fluorinated rutile SnO2(110), with 9.3 F per nm², top Sn atom (originally bonded to 5 O and 1 F) carrying 2 Cl (the surface has 2 F fewer), 1.29 nm² cell; r2SCAN+rVV10 (remark: a state may be metastable; sensitive to the slab's thickness); Bader charge on Sn 2.42 e; Σq_Bader over the ligands -1.05 e; Δz of the Sn atom (positive outward) 0.81 Å; shortest bond distance from the Sn atom to the surface 2.08 Å; number of surface bonds retained by the Sn atom 4
zinc-blende AlP (F-43m), Sn on P's site; r2SCAN meta-GGA; Bader charge on Sn for defect charge state q = 0 -1.77 e; Bader charge on Sn for defect charge state q = -1 -2.22 e
tetragonal HfO$_{2}$, Sn$_{\mathrm{Hf}}$; r2SCAN meta-GGA (remark: this charge state isn't settled); Bader charge on Sn for defect charge state q = +2 2.58 e
cubic diamond (C), Sn$_{\mathrm{C}}$; r2SCAN meta-GGA; Bader charge on Sn for defect charge state q = 0 1.78 e
GeSi3 (P-4m2), Sn on Ge's site, an ordered alloy; r2SCAN meta-GGA (remark: may be far off, from a poor partition); Bader charge on Sn for defect charge state q = 0 0.17 e
2H-Se$_{2}$W, Sn$_{\mathrm{W}}$; r2SCAN+rVV10; Bader charge on Sn for defect charge state q = +1 1.31 e; Bader charge on Sn for defect charge state q = -1 1.32 e; Bader charge on Sn for defect charge state q = -2 1.36 e
zinc-blende GaP, Sn$_{\mathrm{P}}$; r2SCAN meta-GGA; Bader charge on Sn for defect charge state q = +1 0.00 e; Bader charge on Sn for defect charge state q = 0 -0.09 e; Bader charge on Sn for defect charge state q = -1 -0.16 e
SnF$_{4}$ (001) surface, top Sn atom (originally bonded to 6 F) carrying 1 NMe2 (the surface has 1 F fewer), 1.65 nm² cell; r2SCAN+rVV10; Bader charge on Sn 2.61 e; Σq_Bader over the ligands -0.28 e; Δz of the Sn atom (positive outward) 0.13 Å; shortest bond distance from the Sn atom to the surface 2.07 Å; number of surface bonds retained by the Sn atom 4
hexagonal CdS, Sn$_{\mathrm{S}}$; r2SCAN+rVV10 (remark: this charge state isn't settled); Bader charge on Sn for defect charge state q = +4 1.07 e; Bader charge on Sn for defect charge state q = +2 0.87 e; Bader charge on Sn for defect charge state q = +1 0.00 e; Bader charge on Sn for defect charge state q = 0 -0.14 e; Bader charge on Sn for defect charge state q = -1 -0.26 e
ordered In$_{0.125}$Al$_{0.875}$N (Cm, monoclinic), Sn$_{\mathrm{Al}}$, an ordered alloy, on the 2a site with 4 N neighbours at a mean 1.91 Å; r2SCAN meta-GGA; Bader charge on Sn for defect charge state q = +1 2.03 e
MgO (Fm-3m), Sn on Mg's site; r2SCAN meta-GGA; Bader charge on Sn for defect charge state q = +2 2.50 e; Bader charge on Sn for defect charge state q = 0 1.35 e
YAG (Al$_{5}$O$_{12}$Y$_{3}$) (Ia$\bar{3}$d, cubic), Sn$_{\mathrm{Al}}$, on the 16a site with 6 O neighbours at a mean 1.92 Å; r2SCAN meta-GGA (remark: this charge state isn't settled); Bader charge on Sn for defect charge state q = +1 2.62 e; Bader charge on Sn for defect charge state q = -1 1.45 e
beta-MoSi$_{2}$ (P6$_{2}$22, hexagonal), Sn$_{\mathrm{Si}}$; r2SCAN meta-GGA (remark: may be far off, from a poor partition); Bader charge on Sn for defect charge state q = 0 0.22 e
tetragonal BaO$_{3}$Ti, Sn$_{\mathrm{Ti}}$; r2SCAN meta-GGA (remark: the perfect host is probably unstable at 0 K); Bader charge on Sn for defect charge state q = 0 2.56 e
hexagonal La$_{2}$O$_{3}$, Sn$_{\mathrm{La}}$; r2SCAN meta-GGA; Bader charge on Sn for defect charge state q = +1 2.45 e; Bader charge on Sn for defect charge state q = -1 1.36 e
rhombohedral Sb$_{2}$Te$_{3}$ (R$\bar{3}$m, rhombohedral), Sn$_{\mathrm{Sb}}$; r2SCAN+rVV10; Bader charge on Sn for defect charge state q = -1 0.66 e